Compound	System	Functional	Remark	Minimum Nb–Nb distance within the cluster [Å]	Shortest distance to a surface N atom [Å]	net atomic charge summed over the cluster, Bader method [e]	net Hirshfeld spin moment of the cluster [μB]	Adhesion energy relative to the free cluster frozen in its supported geometry (positive = bound) [eV]
cluster of 4 Nb atoms on adsorbate-free tetragonal W2N(001) isostructural with β-Mo2N	most stable 3D or vertical isomer	PBEsol	the surface is metastable, as it has a lower form	2.24	2.12	1.25	0.0	12.03